DFT results

Formula, Symmetry, System, Theory, Remark, "Change in relaxed ideal work of fracture per Ag atom (energy at the new surface minus that in the bulk, negative if embrittling) [eV]", "Change in relaxed work of separation ΔW_sep/W_sep,0 relative to the pure crystal [%]"
hexagonal Co (cobalt), #194, "cleavage fracture on a (0001) plane decorated with Ag_Co substitutional defects, 4.78 Ag atoms/nm² (1 per 4 primitive surface cells), charge-neutral supercell, cleaved between atomic layers 1.98 Å apart", DFT (PBEsol), this method missed its lab check, -1.34, -20.3